Computed values

Compound & Space group & Case & Functional & Result \\
\hline
Y3N2S & P-3m1 & (01-12) surface & PBEsol & surface energy per unit area 1.00 J/m2 \\
GaAsHBr & P3m1 & - & HSE06+D3 & ΔEf -0.40 eV/atom \\